Calculated properties

Task: estimate the DFT-r2SCAN result for intermetallic CaMnSn [P4/nmm].
Answer: average phonon frequency of the Ca atoms 155 cm^-1, average phonon frequency of the Mn atoms 153 cm^-1 and average phonon frequency of the Sn atoms 112 cm^-1

Q: What does DFT-r2SCAN give for BaSbF5 [Pbcm]?
A: The average phonon frequency of the Ba atoms is 103 cm^-1, the average phonon frequency of the Sb atoms is 164 cm^-1 and the average phonon frequency of the F atoms is 253 cm^-1.

Q: What does r2SCAN+rVV10 give for Sb₁₀Se₃ [R3̄m]?
A: The mean phonon frequency is 102 cm^-1, the first-moment Debye temperature is 196 K, the maximum phonon gap is 0 cm^-1, the zero-point energy (ZPE) is 19.0 meV per atom and the isochoric specific heat capacity (298 K) is 0.218 kJ/(kg K).

Task: estimate the r2SCAN+U result for CoTeO₃ [Pnma].
Answer: average phonon frequency of the Co atoms 185 cm^-1, average phonon frequency of the Te atoms 185 cm^-1 and average phonon frequency of the O atoms 406 cm^-1

Task: estimate the DFT-r2SCAN result for Nb4CrSi3 [I4/mcm].
Answer: average phonon frequency of the Nb atoms 190 cm^-1, average phonon frequency of the Cr atoms 219 cm^-1 and average phonon frequency of the Si atoms 331 cm^-1

Task: estimate the r2SCAN+rVV10 result for beta-MgCl2 [P-3m1].
Answer: average phonon frequency of the Mg atoms 246 cm^-1 and average phonon frequency of the Cl atoms 185 cm^-1

Task: estimate the DFT-r2SCAN result for the strontium aluminum ruthenium oxide Sr₆AlRu₂O₁₂ [C2/m].
Answer: mean phonon frequency 300 cm^-1, first-moment Debye temperature 575 K, maximum phonon gap 50 cm^-1, zero-point energy (ZPE) 55.8 meV per atom and isochoric specific heat capacity (298 K) 0.454 kJ/(kg K)

Task: estimate the r2SCAN+rVV10 result for SnZnSbAs [R3m].
Answer: average phonon frequency of the Zn atoms 133 cm^-1, average phonon frequency of the Sn atoms 132 cm^-1, average phonon frequency of the Sb atoms 122 cm^-1 and average phonon frequency of the As atoms 162 cm^-1